First-principles data

compound  symmetry  functional  mean atomic volume [Å^3/atom]
GaAl3NAs3  R3m  PBEsol  19.8
PbSbO2Br  I4mm  PBEsol  19.1
MoAgNi2  I-4m2  AM05  12.9
CaNiSn3  I4mm  r²SCAN+SOC  23.7